1. La2Cu2O5 (lanthanum copper oxide) (P4_2/m, no. 84), Hf_La, sublattice concentration 1/8: r2SCAN c 5.557 angstrom, relative change in volume per atom -1.903 %
2. Nb2IrPd, (110) film, about 8 Å thick, with Ta for the outermost Nb: HSE06 N(E) within ~0.2 eV of E_F 0.540 states/eV per atom
3. Nb-Au compound NbAu2 (P6/mmm, no. 191), Cd_Nb, sublattice concentration 1/9: r2SCAN N(E) within ~0.4 eV of E_F 0.395 states/eV per atom
4. Sc-Ir-Ga compound Sc3IrGa5 (P-62m, no. 189): r2SCAN a 6.635 angstrom, c 4.098 angstrom, theoretical density 7.181 g cm⁻³, mean nearest-neighbor separation 2.635 angstrom, minimum interatomic distance 2.566 angstrom